{"formula": "AlN(10-10) grown on ZnSiN2(100)", "xc": "r2SCAN+rVV10 with HSE06 band edges", "Ev(film) - Ev(substrate) [eV]": -0.496, "Ec(film) - Ec(substrate) [eV]": 0.268}
{"formula": "I4/mmm Y2BiO2(001) on P-4m2 InGaP2(100) [zincblende (110)], fit 2", "xc": "r2SCAN+rVV10", "remark": "this method failed a lab check: work of separation", "work of interfacial separation [J/m^2]": 1.94}
{"formula": "VH2(111) deposited on Cu2SiSe3(010)", "xc": "r2SCAN+rVV10", "closest atomic contact across the interface [angstrom]": 1.69, "interface dipole Δ [eV]": -0.199}
{"formula": "P-3m1 SnS2(0001) on Fm-3m SrSe(100)", "xc": "r2SCAN+rVV10", "work of interfacial separation [J/m^2]": 0.337, "closest atomic contact across the interface [angstrom]": 3.38, "interface dipole Δ [eV]": 0.600}
{"formula": "P63mc ZnS(10-10) [4H polytype] on P-421m BaSe3(100)", "xc": "r2SCAN+rVV10 with HSE06 band edges", "Ev(film) - Ev(substrate) [eV]": -0.754, "Ec(film) - Ec(substrate) [eV]": 0.830}
{"formula": "PdSi(101) deposited on GaAs(110)", "xc": "r2SCAN+rVV10", "closest atomic contact across the interface [angstrom]": 2.47, "interface dipole Δ [eV]": 0.0527}
{"formula": "GaAs/AlAsP (68.75% P) interface, coherently strained to (001)-oriented GaP0.75Sb0.25", "xc": "HSE06 + SOC", "Ec(second layer) - Ec(first layer) [eV]": -0.285, "Ev(first layer) - Ev(second layer) [eV]": 0.891, "calculated energy gap of the first layer [eV]": 1.36, "calculated energy gap of the second layer [eV]": 1.96}
{"formula": "Ni3Ru on amorphous SiO2", "xc": "r2SCAN with HSE06 band edges", "remark": "a learned potential made the glass; doubtful", "φBp [eV]": 4.90}
{"formula": "Sr2Nb5O9(001) contact to SrO(100)", "xc": "r2SCAN+rVV10 with HSE06 band edges", "remark": "this method failed a lab check: a barrier's change between two metals on one substrate", "φBn [eV]": 1.28, "φBp [eV]": 3.49}
{"formula": "LiPb(11-20) deposited on Bi4Se3(0001)", "xc": "r2SCAN+rVV10", "work of interfacial separation [J/m^2]": 0.541, "closest atomic contact across the interface [angstrom]": 2.57, "contact potential across the interface [eV]": -1.16}
{"formula": "Al(111) contact to MgTe2(100), coincidence cell 2", "xc": "r2SCAN+rVV10 with HSE06 band edges", "remark": "this method failed a lab check: a barrier's change between two metals on one substrate", "φBn [eV]": 1.39, "φBp [eV]": 0.350}
{"formula": "P-6m2 WC(10-10) on Pm-3m PbTiO3(100)", "xc": "r2SCAN+rVV10", "remark": "this method failed a lab check: work of separation", "work of interfacial separation [J/m^2]": 1.24}
{"formula": "Sn(110) deposited on tetragonal ZrO2(100), coincidence cell 2", "xc": "r2SCAN+rVV10", "remark": "this method failed a lab check: work of separation", "work of interfacial separation [J/m^2]": 0.701}
{"formula": "Zr3Al3C5(0001) deposited on LaTe(100)", "xc": "r2SCAN+rVV10", "work of interfacial separation [J/m^2]": 1.56, "closest atomic contact across the interface [angstrom]": 2.55, "contact potential across the interface [eV]": 1.67}
{"formula": "SrMg2Bi2(10-11) grown on BeO(11-20)", "xc": "r2SCAN+rVV10 with HSE06 band edges", "Ev(film) - Ev(substrate) [eV]": 5.89, "Ec(film) - Ec(substrate) [eV]": -3.14}
{"formula": "CaTiO3(010) grown on TiO2(101) [I41/amd], coincidence cell 3", "xc": "r2SCAN+rVV10 with HSE06 band edges", "Ev(film) - Ev(substrate) [eV]": 1.39, "Ec(film) - Ec(substrate) [eV]": 1.72}
{"formula": "GaAs/Al0.25Ga0.75As0.9375Sb0.0625 interface, coherently strained to (001)-oriented GaAs", "xc": "HSE06 + SOC", "Ec(second layer) - Ec(first layer) [eV]": 0.165, "Ev(first layer) - Ev(second layer) [eV]": 0.0192, "calculated energy gap of the first layer [eV]": 1.30, "calculated energy gap of the second layer [eV]": 1.49}
{"formula": "cubic ZrO2(111) grown on 4H SiC(0001)A", "xc": "r2SCAN+rVV10 with HSE06 band edges", "Ev(film) - Ev(substrate) [eV]": -1.13, "Ec(film) - Ec(substrate) [eV]": 0.722}
{"formula": "SrSnO3/PbHf0.75Ti0.25O3 interface, coherently strained to (001)-oriented KNbO3", "xc": "a dielectric-dependent hybrid + SOC", "remark": "this method failed a lab check: barrier for electrons", "Ec(second layer) - Ec(first layer) [eV]": 0.108}
{"formula": "NiGe(001) contact to cubic C(100)", "xc": "r2SCAN+rVV10 with HSE06 band edges", "remark": "this method failed a lab check: a barrier's change between two metals on one substrate", "φBn [eV]": 4.72, "φBp [eV]": 0.583}
{"formula": "PtSeTe on MoTeSe", "xc": "r2SCAN+rVV10 with HSE06 band edges", "remark": "this method failed a lab check: barrier for holes", "Ev(bottom layer) - Ev(top layer) [eV]": -0.854}
{"formula": "LaS(100) deposited on LaZn(100)", "xc": "r2SCAN+rVV10", "work of interfacial separation [J/m^2]": 1.43, "closest atomic contact across the interface [angstrom]": 2.45, "contact potential across the interface [eV]": -2.03}
{"formula": "Pb(001) on Ti-ended CaTiO3(010) (orthorhombic perovskite structure)", "xc": "r2SCAN+rVV10 with HSE06 band edges", "φBn [eV]": 0.456}
{"formula": "Fm-3m LaH2(111) on R-3m Sb(0001)", "xc": "r2SCAN+rVV10", "work of interfacial separation [J/m^2]": 0.835, "closest atomic contact across the interface [angstrom]": 2.95, "contact potential across the interface [eV]": -1.45}